Formula, Symmetry, System, Functional, Remark, Calculated widest gap near the Fermi level [eV], Calculated gap between filled and empty levels [eV], Net spin moment of the cell [μB], Largest spin moment on one atom [μB]
PbZnS2, P3m1, "neutral Pb vacancy (3-fold site), 32-atom cell", HSE06+D3(BJ), "doubtful: the moment doesn't fit the electron count, so bands are partly filled on this k-mesh", 0.406, 0.000, 1.5, 0.334